Simulation summary

Calculations on a surface Hf atom (bonded to 5 O and N, and to O of the adsorbate; 1.2 Å below the adsorbate-free surface's top heavy atom) beside intact adsorbed acetylacetone (enol) on aminated m-HfO$_{2}$(001) with 3.8 bridging NH$_{2}$/nm² and 3.8 bridging OH/nm² (adsorbed at an areal density of 0.95/nm²) with r2SCAN ΔSCF on r2SCAN+rVV10 geometries (remark: its lab check passed, but had no case like this; the surface is metastable, as it has a lower form; at best metastable, as a reacted form is lower; less sure for a transition metal in a compound) yield a Hf 4f7/2 binding energy shift relative to the substrate peak of -0.04 eV, an initial-state contribution to the Hf 4f7/2 core-level shift relative to the substrate peak of -0.18 eV and a final-state contribution to the Hf 4f7/2 core-level shift relative to the substrate peak of 0.14 eV.